DFT results

RhCo3Al4 [P4/mmm], +1.5% uniaxial strain along [001]
functional: DFT-PBEsol
average DOS within approximately ±0.2 eV of the Fermi level: 0.525 states/eV per atom
E_strain: 1.899 meV atom⁻¹
σ (uniaxial, tension positive): 3.364 GPa

tetragonal Hf-Pd-Ag compound HfPdAg [I4mm, tetragonal], -0.5% uniaxial strain along [110]
functional: DFT-PBEsol
average DOS within approximately ±0.2 eV of the Fermi level: 0.376 states/eV per atom
Fermi-surface average of v_F: 5.243 10⁵ m/s
E_strain: 0.350 meV atom⁻¹
σ (uniaxial, tension positive): -1.242 GPa

Ag2TcF6 [P-3m1], on the lattice of Na2TcF6
functional: r2SCAN+rVV10
remark: doubtful: the average over energy may be far from the value at the Fermi level itself, and can even change the other way
average DOS within approximately ±0.2 eV of the Fermi level: 1.616 states/eV per atom

monoclinic Rh-Co compound RhCo₆ [C2/m, monoclinic], +1.5% biaxial strain in the (001) plane
functional: DFT-PBEsol
average DOS within approximately ±0.2 eV of the Fermi level: 1.250 states/eV per atom
electron spin polarization in an energy window around E_F: -55.78 %
maximum site-projected spin moment: 1.703 μ_B
E_strain: 6.298 meV atom⁻¹
average in-plane stress (tensile positive): 6.267 GPa